DFT results

Task: estimate the GGA-PBEsol result for InGa2P3 (P3m1).
Answer: m_e* 0.09 m0

Task: estimate the LDA result for a two-dimensional (2D) nanosheet of BiGe₂SbSe₅ (remark: doubtful).
Answer: electron affinity 5.02 eV

Task: estimate the SCAN result for C₂HfN₂TiV₂ (P4/mmm) (2/2 superlattice).
Answer: density of states N(E) averaged over approximately E_F ± 0.4 eV 0.573 states/eV per atom

Q: What does GGA-PBEsol give for AlInGa4P6 (P3m1) (1 + 1 superlattice)?
A: The calculated bandgap is 1.11 eV.

Q: What does HSE06@PBE give for a two-dimensional (2D) nanosheet of BiSSbTe₂ (two monolayers in the same orientation, tellurium above tellurium)?
A: The calculated bandgap is 1.00 eV.

Q: What does GGA-PBEsol give for Cl₆LaY (P6̄)?
A: The E_f is -2.41 eV atom⁻¹.

Task: estimate the SevenNet-l3i5 (machine-learned potential) result for Mo₂NbTaW₂ (Aem2) (2/2 superlattice).
Answer: polycrystalline shear modulus in the Voigt-Reuss-Hill approximation 56.77 GPa and Young's modulus E in the Hill approximation 158.4 GPa

Q: What does revPBE give for CdMgS₂Se₂Zn₂ (P3m1) (4/4 superlattice)?
A: The calculated bandgap is 0.94 eV.

As measured, TiO2 (I41/amd) has a density of 3.9 g/cm³ (anatase, specific gravity) and a = 3.785, c = 9.513 Å (anatase, powder, diffraction database).
Task: estimate the GGA-PBEsol result for anatase titania.
Answer: theoretical density 3.896 g/cm3, average nearest-neighbor distance ⟨d_NN⟩ 1.930 Å, lattice constant a 3.773 Å, cell length c 9.564 Å and average distance between Ti and its 6 nearest neighbours 1.948 Å

Q: What does PW91 give for HfO₄Sn (P2₁/c) (remark: doubtful: it includes the strain energy of another functional's geometry)?
A: The E_f is -2.67 eV atom⁻¹.

Task: estimate the revTPSS result for Fe₄PdRu (Cmmm) (1/1 superlattice).
Answer: magnetization M 1.93 μB/atom

Q: What does r²SCAN give for BaCaZrNbO6 (Amm2) (2 + 2 superlattice)?
A: The theoretical density is 5.466 g/cm3, the average nearest-neighbor distance ⟨d_NN⟩ is 2.156 Å, the lattice constant a is 16.44 Å, the b is 5.780 Å, the cell length c is 5.851 Å and the average distance between Nb and its 6 nearest neighbours is 2.044 Å.

Q: What does GGA-PBE give for a two-dimensional (2D) nanosheet of PbSb₂Te₄ (two monolayers in the same orientation, tellurium above tellurium)?
A: The calculated E_g^dir is 0.731 eV.

Task: estimate the LDA result for a sheet of In2SeS (remark: doubtful).
Answer: valence band maximum below the vacuum level 6.49 eV

Task: estimate the PBE+D3(BJ) result for a two-dimensional (2D) nanosheet of GeSbScSe₄ (bilayer, one layer rotated by 180°, Se directly above Se) (remark: doubtful).
Answer: valence band maximum below the vacuum level 4.88 eV

Task: estimate the PBEsol+D3(BJ) result for InAlGaN3 (Pmm2) (1 + 1 superlattice).
Answer: m_e* 0.15 m0

Task: estimate the PET-OMat-S+D3(BJ) (machine-learned potential) result for a two-dimensional (2D) nanosheet of AsBrZr (two monolayers in the same orientation, arsenic above arsenic).
Answer: bilayer binding energy 0.364 J/m²

Task: estimate the PET-MAD-S 1.6 (machine-learned potential) result for Mg4SiGe (P4/nmm) (2 + 2 superlattice).
Answer: B_0 58 GPa

Task: estimate the rev-vdW-DF2 result for a sheet of TaS2 (two layers, turned 180°, S over Ta).
Answer: work function Φ 6.15 eV

Q: What does LDA give for AlAsGaP (Pmm2) (1/1 superlattice)?
A: The m_e* is 0.31 m0.

Q: What does PET-OMat-S (machine-learned potential) give for GeNiPtSi (P2₁) (2/2 superlattice)?
A: The polycrystalline shear modulus in the Voigt-Reuss-Hill approximation is 45.16 GPa and the Young's modulus E in the Hill approximation is 122.7 GPa.

Q: What does GGA-PBE give for AlGaInO₆Sc (R3) (1/1 superlattice)?
A: The m_e* is 0.34 m0.

Task: estimate the LDA result for a sheet of PtSe2 (two layers, turned 180°, Se over a deeper Se).
Answer: bilayer binding energy 0.283 J/m²

Task: estimate the GGA-PBE result for CoIr₂NiRu₄ (Pmmn) (2/2 superlattice).
Answer: E_f 0.07 eV atom⁻¹

Q: What does GGA-PBEsol give for In2AlGaAs2P2 (Pmm2) (2 + 2 superlattice)?
A: The harmonic average of the effective mass of holes over crystal directions is 0.130 m0.

Task: estimate the HSE06@PBE result for a sheet of GeSe (two layers, parallel, Ge over Se).
Answer: calculated E_g^dir 2.543 eV

Task: estimate the revPBE result for MoO₆W (Fm3̄m) (1/1 superlattice).
Answer: V/N 14.1 Å3/atom

Task: estimate the HSE06 result for a two-dimensional (2D) nanosheet of PtSSe (two monolayers in the same orientation, selenium above selenium) (remark: doubtful).
Answer: valence band maximum below the vacuum level 6.15 eV

Task: estimate the GGA-PBE result for AlGaIn₂O₆ (R3) (1/1 superlattice).
Answer: E_f -1.94 eV atom⁻¹

Q: What does PET-OMat-S (machine-learned potential) give for CHf₂N (P4/nmm) (2/2 superlattice)?
A: The V/N is 12.1 Å3/atom.

Task: estimate the r2SCAN+SOC result for Ga₂In₂PSb₃ (Cmm2) (1/1 superlattice).
Answer: density of states N(E) averaged over approximately E_F ± 0.4 eV 0.030 states/eV per atom

Task: estimate the B3LYP result for F₂NbO₄Ta (Pmmm) (3/3 superlattice).
Answer: calculated bandgap 2.91 eV